{"formula": "largely disordered CuTi on a-HfO₂, interfacial oxygen 2 nm⁻²", "xc": "DFT (r2SCAN)", "remark": "a learned potential made the glass", "electrode work function (WF) after interface cleavage [eV]": 3.886, "work of separation W_sep without relaxation [J/m²]": 3.712}
{"formula": "crystalline Ag₃Ti on a-HfO₂", "xc": "DFT (r2SCAN)", "remark": "a learned potential made the glass", "electrode work function (WF) after interface cleavage [eV]": 3.937, "work of separation W_sep without relaxation [J/m²]": 1.912}
{"formula": "Hf₃Ti on a-Al₂O₃", "xc": "DFT (r2SCAN)", "remark": "a learned potential made the glass", "electrode work function (WF) after interface cleavage [eV]": 3.491, "work of separation W_sep without relaxation [J/m²]": 4.328}
{"formula": "La₃Ti on a-Al₂O₃", "xc": "DFT (r2SCAN)", "remark": "a learned potential made the glass", "electrode work function (WF) after interface cleavage [eV]": 2.688}
{"formula": "Rh on a-HfO₂", "xc": "DFT (r2SCAN)", "remark": "a learned potential made the glass", "electrode work function (WF) after interface cleavage [eV]": 4.765, "work of separation W_sep without relaxation [J/m²]": 1.799}
{"formula": "Y3Tl on amorphous HfSiO4", "xc": "DFT (r2SCAN)", "remark": "a learned potential made the glass", "electrode work function (WF) after interface cleavage [eV]": 2.864}
{"formula": "crystalline W₃ScN₄ on a-ZrO₂, interfacial oxygen 7 nm⁻²", "xc": "DFT (r2SCAN)", "remark": "a learned potential made the glass", "electrode work function (WF) after interface cleavage [eV]": 5.238}
{"formula": "crystalline Mo on a-HfSiO₄, interfacial oxygen 4.5 nm⁻²", "xc": "DFT (r2SCAN)", "remark": "a learned potential made the glass", "electrode work function (WF) after interface cleavage [eV]": 5.034, "work of separation W_sep without relaxation [J/m²]": 1.190}